First-principles data

Formula & Symmetry & Functional & Remark & Formation energy [eV per atom] \\
\hline
SrAg$_{2}$P$_{2}$ & I4/mmm & LDA & - & -0.50 \\
La3Tl3S3TeSe2 & Cm & WC & doubtful: it includes the strain energy of another functional's geometry & -1.44 \\